{"formula": "Mo", "sg": "Im-3m", "case": "Ti-B pair (Ti on Mo's site and interstitial B), 108-site supercell, 3.50 Å apart, sharing 2 host neighbours, B beside 6 Mo", "xc": "RPBE on rescaled r²SCAN geometries", "remark": "not checked against measurements; the interaction reaches far, so further shells and periodic images may matter", "binding energy Eb (positive values indicate an attractive interaction) [eV]": 0.061}
{"formula": "Al", "sg": "Fm-3m", "case": "interstitial H paired with Ru substituting for Al, supercell of 108 sites, pair distance 3.33 Å, 2 shared host neighbours, H with 4 neighbouring Al", "xc": "PBEsol on rescaled r²SCAN geometries", "remark": "not checked against measurements", "binding energy Eb (positive values indicate an attractive interaction) [eV]": 0.069}
{"formula": "Cu", "sg": "Fm-3m", "case": "interstitial H paired with Rh substituting for Cu, supercell size: 108 sites", "xc": "RPBE on rescaled r²SCAN geometries", "remark": "not checked against measurements", "binding energy of the lowest-energy configuration found (positive = attractive) [eV]": 0.251}
{"formula": "ruthenium", "sg": "P6₃/mmc, no. 194", "case": "Si-Cl complex (substitutional Si and off-center substitutional Cl on two Ru sites), supercell with 96 lattice sites", "xc": "PBEsol on rescaled r²SCAN geometries", "remark": "the same calculation in r2SCAN missed its lab check on indium's pairs in Cu and Ag; may include binding to the vacancy beside Cl; the interaction reaches far, so further shells and periodic images may matter", "binding energy of the lowest-energy configuration found (positive = attractive) [eV]": 0.328}